formula  system  theory  remark  peak total electron-impact ionization cross section [Å²]
gaseous GeFI2  name: fluorodiiodogermyl radical  binary-encounter-Bethe (BEB) theory on Hartree-Fock orbitals with an ωB97M-V threshold  this method missed its lab check  13.6
gaseous SnCl4(NHMe2)  name: tetrachloro(dimethylamine)tin  binary-encounter-Bethe (BEB) theory on Hartree-Fock orbitals with an ωB97M-V threshold  this method missed its lab check  22.9